Calculated properties

## trigonal AlGaPAs (space group P3m1, No. 156), (11-20) slab, 7.8 Å thick
PBEsol+D3 results
conduction band minimum below the vacuum level: 3.98 eV

## cubic Zr4Co7Ge6 (zirconium cobalt germanide) (space group Im-3m, No. 229), Ni substituting for Co (6-fold site), site fraction 1/14
hybrid DFT (HSE06) results
density of states within about 0.4 eV of the Fermi energy: 0.386 states/eV per atom

## monoclinic NbTi2Mo2S10 (niobium titanium molybdenum sulfide) (space group Cm, No. 8)
r²SCAN+D3(BJ) results
ΔH_f: -1.20 eV/atom

## cubic MgZr3O (magnesium zirconium oxide) (space group Pm-3m, No. 221), neutral Zr antisite on the Mg site, 35-atom supercell
hybrid DFT (HSE06) results
computed HOMO-LUMO gap: 0.000 eV

## monoclinic NbMoSe4 (niobium molybdenum selenide) (space group C2/m, No. 12), 2D slab, 1 monolayer
r²SCAN+D3(BJ) results
ΔH_f: -0.75 eV/atom

## tetragonal Ag2MgSiTe4 (space group I-42m, No. 121), (100) slab, 6.3 Å thick
hybrid DFT (HSE06) results
remark: doubtful: the cells may differ in a second way, such as a distortion that only some of them made, so their differences needn't come from the stated change
conduction band minimum below the vacuum level: 3.32 eV

## tetragonal Ba-Sr-Ca compound BaSr4Ca4 (space group I4/mmm, No. 139), neutral N interstitial defect, 27-atom supercell
DFT (PBEsol) results
density of states within about 0.4 eV of the Fermi energy: 1.245 states/eV per atom

## orthorhombic Cu-In-Sn-Bi compound Cu4InSn2Bi (space group Pmm2, No. 25)
hybrid DFT (HSE06) results
volume per atom: 19.5 Å³ per atom